First-principles data

When an O atom (bonded to 1 In, 1 Ga and 1 Zn; 2.78 Å from the defect) at interstitial H (charge -1; as H on metal; nearest metals In at 1.8 Å, Ga at 2.8 Å, In at 3.1 Å, In at 3.1 Å and Zn at 3.2 Å) in reduced-density amorphous InGaZnO4 (ρ = 4.75 g cm⁻³) is calculated with r²SCAN (remark: not checked against measurements; a learned potential made the glass; usually not the lowest form at this charge; without the cell's charged background, about 0.2 eV higher per unit of positive charge; with the core hole its sign may differ), the initial-state O 1s binding-energy shift (relative to its element's mean in the defect-free film) is -0.69 eV and the initial-state O 1s binding-energy shift (relative to the same atom without the defect) is -0.51 eV.
We ran r²SCAN on an O atom (bonded to 3 In and 1 Zn; 3.59 Å from the defect) at an O vacancy holding one H (charge +1; as H on metal; the missing O was bonded to 1 In and 3 Zn; nearest metals Zn at 1.9 Å, Zn at 2.0 Å, In at 2.3 Å, Zn at 2.4 Å and Zn at 3.1 Å) in In-Zn-O in the amorphous phase (In:Zn at. ratio 1:3) (remark: not checked against measurements; a learned potential made the glass; without the cell's charged background, about 0.2 eV higher per unit of positive charge; with the core hole its sign may differ) and found that its initial-state O 1s binding-energy shift (relative to its element's mean in the defect-free film) is -0.17 eV and its initial-state O 1s binding-energy shift (relative to the same atom without the defect) is 0.19 eV.